Simulation summary

r²SCAN gives interfacial Al in the Ru(0001)/N-TiN(111) coincidence interface (N-terminated TiN) (most stable site, one solute atom per 1.01 nm², matched at 16:13 surface cells, rotated by 13.9°, TiN strained by 0.3% and 0.3%) (remark: an idealized interface, with no sites tried inside the TiN) a nearest N neighbor distance of the Al solute of 2.06 angstrom, a nearest Ru neighbor distance of the Al solute of 2.71 angstrom, a net Bader charge of the Al solute of 2.15 e and a Voronoi cell volume of the Al solute of 12.5 Å3.

ωB97M-V//ωB97X-D3(BJ) predicts that the gas-phase dissociation CF3OCF=CF2⁺ → CF3OCFCF⁺ + F (parent molecule: perfluoro(methyl vinyl ether)) (remark: not checked against measurements; a ground state's spin is unsure) has a ΔE_diss(0 K) of 5.54 eV.

RPBE//rev-vdW-DF2 gives H abstraction from SiH3OCH(CH2N(CH3)2)(CH3)* by the Si-terminated NiSi2(111) surface to give SiH2OCH(CH2N(CH3)2)(CH3)* and H* (remark: not checked against measurements) a reaction energy with each species adsorbed separately of -0.73 eV.

PBEsol predicts that lanthanum-doped wurtzite Al0.67Sc0.33N (16.7% of cation sites) (stress-free, one quasi-random Al24Sc16La8N48 cell) (remark: the same calculation in r2SCAN+rVV10 missed its lab check) has an ε_xx^∞ (x ⊥ c) of 6.41 and an electronic dielectric constant along [0001] of 6.58.

r²SCAN gives wz-GaN with Hf and compensating vacancies on 12.5% and 4.17% of the cation lattice sites, respectively (stress-free, one quasi-random Ga40Hf6N48 cell, single domain) (remark: not checked against measurements) a piezoelectric coefficient e33 of 1.37 C/m2, a piezoelectric coefficient e31 of -0.32 C/m2, a piezoelectric coefficient e15 of -0.23 C/m2 and an effective e31 of a clamped film of -0.79 C/m2.

PBEsol + Landauer transport predicts that the Σ5 (430)/(100)[001] asymmetric tilt grain boundary in rock-salt TiN (remark: the same calculation in r2SCAN missed its lab check on pure metals' clean boundaries) has a Sharvin-corrected specific resistance of 1.69 fΩ m², a R̄ (incident from (430) grain) of 68.5 %, a R̄ (incident from (100) grain) of 64.9 % and an area-normalized Landauer conductance of 0.3940 ×10¹⁵ S/m².

HSE06 ΔSCF on r2SCAN geometries predicts that a Mg atom occupying a Si lattice site paired with an O vacancy in low quartz (SiO2) (charge 0, atom: O with 3 Si at 1.77 to 1.82 Å, 1.8 Å from the defect) (remark: such values missed their lab check; an unsure alignment) has a change in oxygen 1s binding energy from its perfect-crystal value of 2.53 eV.

transition-state theory on rev-vdW-DF2//r2SCAN+rVV10 gives the reaction GaCl3 → GaCl2* + Cl* at a full inhibitor layer of butanethiol (bound by BuSH → C4H9S* + ½ H2; 5.9 per nm²) on pristine Mo(110) (1.54 nm² cell, gas at 10 Pa) (remark: not checked against measurements; from a constrained structure, not a true saddle; other bonds change too; the inhibitors move aside, over an unknown barrier; the top may be a constrained point on the way into the layer; with estimated vibrations) a log10 of the site-normalised net rate (s⁻¹) at 150 °C, parallel reactions not considered of -17.4, a log10 of the site-normalised net rate (s⁻¹) at 250 °C, parallel reactions not considered of -14.1 and a log10 of the site-normalised net rate (s⁻¹) at 350 °C, parallel reactions not considered of -11.9.

RPBE on rescaled r2SCAN geometries predicts that oxygen trapped by the boron vacancy in TiB2 [P6/mmm, hexagonal] (O next to 1 B, including the vacancy's formation, O taken from O2 gas, removed B referred to the pure element) (remark: not checked against measurements) has a solution energy E_sol excluding zero-point energy of 2.72 eV and a heat of solution with the ZPE correction calculated in r2SCAN of 2.77 eV.

r²SCAN gives an O atom (bonded to 2 In and 2 Zn; 3.56 Å from the defect) at an O vacancy holding two H (charge 0; as two H on metals; the missing O was bonded to 2 In, 1 Ga and 1 Zn; nearest metals Zn at 1.9 Å, In at 2.2 Å, Ga at 2.3 Å, In at 2.6 Å and Zn at 3.1 Å) in amorphous In-Ga-Zn oxide (In:Ga:Zn = 2:1:2) (remark: such values missed their lab check; a learned potential made the glass; includes a lasting rearrangement of the glass) a C_Q (e²qQ/h) of ¹⁷O of -1.02 MHz and an asymmetry parameter η of the electric field gradient tensor of 0.75.

HSE06 on r2SCAN geometries gives a Zn atom (bonded to 4 O at 1.88 to 2.07 Å) in underdense amorphous InGaZnO4 of density 5.53 g/cm³ (defect-free, quenched sample 4) (remark: such values missed their lab check; a learned potential made the glass) a ⁶⁷Zn quadrupolar coupling constant C_Q of 28.7 MHz.

r2SCAN+rVV10 predicts that InMe3 adsorbed on GaN(0001), with OH on three in four of the top Ga atoms and H2O on the rest (coverage 0.95 per nm², intact) (remark: the slab has an unscreened polarization field; the surface is metastable, as it has a lower form; a bond of the surface opens) has a deformation energy of the substrate of 0.16 eV, an E_def(adsorbate) of 0.14 eV, an interaction energy of the deformed adsorbate and surface of -1.25 eV and an E_ads,nl (nonlocal dispersion part of the adsorption energy) of -0.37 eV.

r2SCAN on r2SCAN+rVV10 geometries gives a freestanding (100)-oriented Hf0.5Zr0.5O2 thin film 4 cation layers thick, cut from the ferroelectric orthorhombic Pca2_1 phase (polar axis c, Hf and Zr in alternate planes, bare) (remark: not checked against measurements; it may have no barrier to the lower form; only metastable) a γ_surf (mean of both faces) of 1.6 J m⁻², a total energy relative to the bulk m-phase (P21/c) of 674.9 meV per cation and an electron potential energy in vacuum outside the positive polar surface minus that outside the negative one of -0.05 eV.

r2SCAN+rVV10//rev-vdW-DF2 predicts that the C49-TiSi2(021) slab (bulk axes a < c < b) with a layer of I adatoms on its Si-terminated surface (1.36 nm² cell) (remark: not checked against measurements) has an E_f per adsorbate at 6.6 nm⁻² (average, referenced to I2(g)) of -1.54 eV and an E_f per adsorbate at 7.4 nm⁻² (average, referenced to I2(g)) of -1.45 eV.

PBEsol gives ZrIn3 [I4/mmm, tetragonal] (r2SCAN structure) a ρλ along the a axis at constant λ of 18.0 ×10⁻¹⁶ Ω m², a ρ₀λ product along c (constant mean free path approximation) of 39.3 ×10⁻¹⁶ Ω m² and a ρλ (constant λ, from direction-averaged σ) of 21.9 ×10⁻¹⁶ Ω m².

rev-vdW-DF2 gives the reaction Ru(C2H5)Cp(CO)* → Ru(C2H5)(CO)* + (Cp)* on Ru(10-11) (remark: the barrier may be far too high, as the path may not begin at the reactant's lowest pose; the path may not begin at the reactant's pose) a breaking Ru-C bond distance at the TS of 2.43 angstrom, an absolute value of the transition-state imaginary frequency, frozen slab of 88 cm⁻¹, a total net Bader charge of the adsorbed species in the TS geometry of -0.94 e and a ZPE difference between transition state and initial state of -0.04 eV.

r2SCAN+rVV10 gives a free-standing (112) film of 8 cation layers cut from tetragonal (P42/nmc) ZrO2 (indexed on a 3.6 × 3.6 × 5.2 Å cell, at -3% biaxial strain, bare) (remark: this method missed its lab check; it may have no barrier to the lower form; only metastable) a relative change in interlayer spacing from the bulk value for cation layers 1 and 2 (layer 1 at the surface, mean of the two faces) of -13.3 %, a relative change in interlayer spacing from the bulk value for cation layers 2 and 3 (layer 1 at the surface, mean of the two faces) of 4.4 %, a relative change in interlayer spacing from the bulk value for cation layers 3 and 4 (layer 1 at the surface, mean of the two faces) of 1.0 % and a relative change in interlayer spacing from the bulk value for cation layers 4 and 5 (layer 1 at the surface, mean of the two faces) of -2.6 %.

transition-state theory with Eckart tunneling on PBE0-D3(BJ)//ωB97X-D3(BJ) gives the gas-phase reaction WCl5 + SiF(OH)(OSiH3)2 → W(OSiF(OSiH3)2)Cl4 + HCl (second reactant: a molecular model of a silanol beside a fluoride; surface modeled: silica) (remark: not checked against measurements; overstated, as the saddle lies below the reactants; strong spin-orbit coupling is left out) a log₁₀[k_∞(100 °C)/(cm³ molec⁻¹ s⁻¹)] of -15.9, a log₁₀[k_∞(200 °C)/(cm³ molec⁻¹ s⁻¹)] of -16.1, a log₁₀[k_∞(300 °C)/(cm³ molec⁻¹ s⁻¹)] of -16.1 and a log₁₀[k_∞(400 °C)/(cm³ molec⁻¹ s⁻¹)] of -16.2.

ωB97M-V/SMD//B3LYP-D4 predicts that acid hydrolysis of the Si–N bond in SiH3-NHSiH3 (a cluster model of H-rich nitride or polysilazane) by H3O⁺ in aqueous solution (3 further explicit waters, etchant at 1 mol/L, an alternative to the lowest path found, associative path) (remark: this method missed its lab check; rough, as a constrained structure stands in for a saddle; ωB97M-V's Si-N barriers are far below those from measured etch rates) has an overall free-energy barrier ΔG‡ (25 °C, largest climb from the reactants or any earlier minimum) of 38.9 kJ/mol.

PBEsol + non-self-consistent spin-orbit coupling on rescaled r2SCAN geometries predicts that a free-standing 1.11 nm thick (0001) film of MoP [P-6m2] (7 atomic layers, both faces Mo-terminated, with 5.5 O atoms/nm² adsorbed in an ordered layer on the top face, 300 K, current along [11-20]) (remark: not checked against measurements) has a ballistic electrical conductance per unit width with a rigid -0.2 eV shift of the Fermi level of 9.21 G₀/nm, a ballistic electrical conductance per unit width with a rigid -0.1 eV shift of the Fermi level of 8.53 G₀/nm, a ballistic electrical conductance per unit width with a rigid +0.1 eV shift of the Fermi level of 6.53 G₀/nm and a ballistic electrical conductance per unit width with a rigid +0.2 eV shift of the Fermi level of 5.82 G₀/nm.

RPBE ΔSCF on r2SCAN+rVV10 geometries gives a Si atom (in F3Si; bonded to 3 F, and to Co of the surface) of reacted SiF4 (split into F3Si (on Co) and F (on Si)) on pristine CoSi2(111) terminated by a complete Si–Co–Si triple layer (coverage 0.91 per nm²) (remark: its lab check passed, but had no case like this; other products may be lower) a Si 2p3/2 BE (vs. E_F, one-point calibration to experiment) of 101.40 eV and a binding energy offset of the silicon 2p3/2 photoemission peak from the substrate's own peak of 1.90 eV.

r²SCAN predicts that near-interface oxygen vacancy in a-HfO2/a-InGaZnO4 (6.7 Å into the amorphous InGaZnO4 from interface 2, total charge +2, reaction: H in the O vacancy + H on a nearby anion → the vacancy + H2) (remark: one path at one site in one model; the H2 is bound to the site; the reactants have a lower arrangement; not checked against measurements) has an E_TS − E_IS of 1.18 eV.

HSE06+rVV10 on r2SCAN+rVV10 geometries gives 1H-MoS2 monolayer, free-standing, with one top-side S point vacancy and one Nb atom (remark: the same calculation in r2SCAN+rVV10 missed its lab check) an E_sheet + E_free atom − E_sheet+atom at the most stable site of 5.82 eV, an E_TS (through-sheet penetration, free atom = 0) of -1.54 eV, a ΔE_min (ref. adatom on pristine sheet) of -3.13 eV and an energy of the penetration transition state referenced to the adatom on the pristine sheet of 1.15 eV.

r2SCAN on HSE06 geometries gives interstitial Ti in beta-Si3N4 [P63/m] (charge 0, spin 1, about Ci symmetry, nucleus: Si with 4 N at 1.72 to 1.75 Å, 2.8 Å from the atom with the most spin, mean of 2 alike) (remark: this charge is never the stable one; the isotropic part lacks core polarization) a ²⁹Si Fermi contact term of -1.82 MHz and an axial spin-dipolar term b of the ²⁹Si A-tensor (A∥ = a_iso + 2b) of -1.26 MHz.

LAK on r2SCAN geometries gives an O atom (bonded to 1 Ga and 2 Zn; to 1 Ga and 3 Zn without the defect; 1.59 Å from the defect) at interstitial H (charge +1; as a hydroxyl; nearest metals Zn at 2.5 Å, In at 2.5 Å, Ga at 2.6 Å, Zn at 2.7 Å and Zn at 3.0 Å) in amorphous multicomponent oxide with In, Ga and Zn cations in a mole ratio of 5:1:6 (remark: such values missed their lab check; a learned potential made the glass; includes a lasting rearrangement of the glass) a C_Q (e²qQ/h) of ¹⁷O of 2.39 MHz.

r2SCAN+rVV10 predicts that the etch step *Hf + *OH + HF(g) → *Hf-F + H2O(g) (HF turning OH into H2O; once the site has reacted with 1 HF) on pristine amorphous HfO2 surface (1.19 nm² cell) (remark: not checked against measurements; one patch of a glass that a learned potential made) has a reactant adsorption energy before reaction (negative means binding) of -0.57 eV, a net reaction energy including product desorption, relative to the separated reactants of -0.11 eV, an energy of the adsorbed products relative to the separated reactants, before desorption of -0.63 eV and a product desorption energy of 0.52 eV.

r2SCAN+rVV10 on rev-vdW-DF2 geometries gives one Ag atom on free-standing monolayer 1H-TaS2 with O in place of one S of the upper face (remark: this method missed its lab check; noisy, as this method makes the sheet falsely magnetic) an E_sheet + E_free atom − E_sheet+atom at the most stable site of 2.27 eV, an E_TS (through-sheet penetration, free atom = 0) of 1.81 eV, a ΔE_min (ref. adatom on pristine sheet) of -0.20 eV and an energy of the penetration transition state referenced to the adatom on the pristine sheet of 3.88 eV.

HSE06 gives a N atom occupying an O lattice site paired with a Si atom occupying an In lattice site in bixbyite In2O3 [Ia-3, cubic] (charge +1, spin 1/2, on the In site with 6 O at a mean 2.19 Å, about C1 symmetry, nucleus: In with 1 N at 2.08 Å and 5 O at 2.16 to 2.48 Å, 2.08 Å from the atom with the most spin) (remark: this charge is never the stable one) a NQCC of ¹¹⁵In of -285 MHz, a η_Q of 0.35, a net unpaired spin inside the atomic Voronoi polyhedron of -0.009 electrons, an integrated s spin density inside the atomic PAW sphere of -0.010 electrons, a spin-up minus spin-down p occupation in the atom's PAW sphere of -0.008 electrons and a d-orbital spin population in the atom's PAW sphere of 0.002 electrons.

HSE06-D3(BJ)//r2SCAN+rVV10 predicts that the etch step (*Si)SiF3 + HF(g) + H2O(g) → *SiH + H2O(g) + SiF4(g) (HF breaking the last Si-Si back bond, with H2O as the proton's relay; once the site has reacted with 2 HF) on Si0.5Ge0.5(100)-(2×1), with one H on each dimer atom (at the Si that starts bonded to F at 1.58, F at 1.59, F at 1.59 and Si at 2.33 Å, whose 2.33 Å bond breaks, 1.22 nm² cell) (remark: its k-points omit Γ, so the gap may be too wide; one random arrangement of the alloy; the saddle covers only a later part of the step) has a theoretical E_g of the thin slab at the TS, surface states included of 2.16 eV.

harmonic transition-state theory on optB88-vdW//rev-vdW-DF2 gives the reaction CH2N* → CH2* + N* on Si-terminated HfSi(210) (axes b < c < a) (remark: the same calculation in rev-vdW-DF2 missed its lab check on barriers) a log10 k_fwd (s⁻¹) at 200 °C of -3.3, a log10 k_fwd (s⁻¹) at 300 °C of -0.3, a log10 k_fwd (s⁻¹) at 400 °C of 1.7 and a log10 k_b (s⁻¹ per site, unit coverages) at 300 °C of -5.5.

collision-limit rate theory on PBE0-D3(BJ)//ωB97X-D3(BJ) predicts that the bimolecular gas-phase exchange HfI4 + AlH(CH3)2 → HfHI3 + Al(CH3)2I (remark: not checked against measurements; no saddle was found, and the real rate may be far lower) has a base-10 logarithm of an upper limit to the limiting high-pressure rate constant k_∞ in cm³ molecule⁻¹ s⁻¹ at 100 °C of -12.7, a base-10 logarithm of an upper limit to the limiting high-pressure rate constant k_∞ in cm³ molecule⁻¹ s⁻¹ at 200 °C of -11.7, a base-10 logarithm of an upper limit to the limiting high-pressure rate constant k_∞ in cm³ molecule⁻¹ s⁻¹ at 300 °C of -11.0 and a base-10 logarithm of an upper limit to the limiting high-pressure rate constant k_∞ in cm³ molecule⁻¹ s⁻¹ at 400 °C of -10.6.

a collision-limit estimate on r2SCAN-D4//PBE0-D3(BJ) predicts that the gas-phase reaction Ga(OMe)3 → Ga(OMe)2 + OMe (remark: not checked against measurements) has an upper limit of log10 k∞ (k∞ in s⁻¹) at 200 °C of -17.4, an upper limit of log10 k∞ (k∞ in s⁻¹) at 300 °C of -11.0 and an upper limit of log10 k∞ (k∞ in s⁻¹) at 400 °C of -6.5.